Computed values

InSiTe<sub>3</sub> (space group P-31m, no. 162), under uniaxial strain of -2.4% in the [1-100] direction / rVV10 (remark: without LO-TO splitting) / highest optical phonon frequency at Γ 455 cm⁻¹
Mg<sub>2</sub>CdNi<sub>3</sub>Zn<sub>2</sub> (space group Immm, no. 71) / r2SCAN+rVV10 / volume per atom 13.7 Å3/atom
CoAgTe<sub>4</sub> (space group P2/m, no. 10), P = 1 GPa / LDA (remark: without LO-TO splitting) / highest optical phonon frequency at Γ 246 cm⁻¹
HgCd<sub>4</sub>SeTe<sub>4</sub> (space group R3m, no. 160) / HSE06 / theoretical E<sub>gap</sub> 0.77 eV
BaPt2Cu4 (space group I4/mmm) / HSE06 / lowest zone-center optical phonon frequency (negative if imaginary) 68.27 cm⁻¹
Sc<sub>2</sub>ZrAlN (space group P4/mmm, no. 123) / r2SCAN / phonon-limited in-plane resistivity ρ<sub>ab</sub> at 300 K 27.32 μΩ·cm / c-axis resistivity due to electron-phonon scattering at 300 K 23.25 μΩ·cm / electron-phonon coupling strength λ 0.296 / electron mean free path at 300 K 6.473 nm
Hf<sub>2</sub>NbC<sub>2</sub> (space group R-3m, no. 166) / PET-OMAD-S (machine-learned potential) / lowest zone-center optical phonon frequency (negative if imaginary) 106.6 cm⁻¹
L12 FeCu3 (space group Pm-3m) / PBEsol (remark: not the ground state; without LO-TO splitting) / highest optical phonon frequency at Γ 254 cm⁻¹
BaLaZn<sub>2</sub>Ga<sub>2</sub> (space group P-3m1, no. 164) / HSE03 (remark: without LO-TO splitting) / highest optical phonon frequency at Γ 178 cm⁻¹
CaMgPd<sub>2</sub>O<sub>6</sub> (space group Amm2, no. 38) / HSE06 / theoretical E<sub>gap</sub> 2.72 eV
carbon oxysulfide (space group R3m, no. 160) / r2SCANh / theoretical direct band gap 6.256 eV
Ti<sub>3</sub>Mo<sub>2</sub>Pt (space group P4/mmm, no. 123) / r2SCAN / volume per atom 15.7 Å3/atom